Simulation summary

Calculations on Ti<sub>2</sub>Pt<sub>2</sub>GeSi (P-4m2) (under biaxial strain of -2.4% in the (001) plane) with mTASK yield a calculated band gap of 1.25 eV.

With r2SCAN, we obtain for BaLaRh<sub>2</sub>Ge<sub>2</sub> (P4mm) a resistivity from phonons at 300 K (in the basal plane) of 61.73 μΩ cm, a resistivity from phonons at 300 K (along c) of 152.3 μΩ cm, an electron-phonon coupling constant λ of 0.348 and an electrons' mean free path at 300 K of 4.697 nm.

Calculations on HgZn<sub>8</sub> (I4/mmm) with HSE06 (remark: without LO-TO splitting) yield a highest zone-center phonon frequency of 151 cm⁻¹.

Calculations on LaIrAl<sub>3</sub> (I4mm) with PBEsol (remark: without LO-TO splitting) yield a highest zone-center phonon frequency of 348 cm⁻¹.

With r2SCAN, we obtain for Y<sub>2</sub>CoPtB (P4/mmm) (under biaxial strain of -1.5% in the (110) plane) a strain normal to the (110) plane of 1.371 %.

Calculations on pyrite-type PtN<sub>2</sub> (uniaxial [001] strain of -1.5%) with r²SCAN+rVV10 yield a calculated smallest direct gap of 1.808 eV.

With HSE06, we obtain for Ba<sub>2</sub>Br<sub>5</sub> (Ibam) a density of states within about 0.4 eV of the Fermi level of 0.169 states/eV per atom.

Calculations on Ru<sub>3</sub>Cu<sub>2</sub>Al<sub>5</sub> (P2/m) with PBEsol yield a volume of 13.1 Å³ per atom.

With r2SCAN, we obtain for Ti<sub>4</sub>PdInC<sub>2</sub> (P-6m2) a resistivity at 300 K of 60.7 μΩ cm.

Calculations on WNbSi<sub>4</sub> (P4/nmm) with PET-OMat-S (machine-learned potential) yield a shear modulus (Hill average) of 136.0 GPa, a Young's modulus (Hill average) of 328.1 GPa, an elastic constant C11 of 298.1 GPa, an elastic constant C12 of 151.3 GPa, an elastic constant C13 of 93.76 GPa and an elastic constant C33 of 404.6 GPa.

With r2SCAN, we obtain for Li<sub>2</sub>NaTaS<sub>4</sub> (P-42m) (under biaxial strain of +1.5% in the (001) plane) a strain normal to the (001) plane of -0.163 %.

Calculations on Cu2STe (R3m) with PBEsol yield a volume of 20.0 Å³ per atom.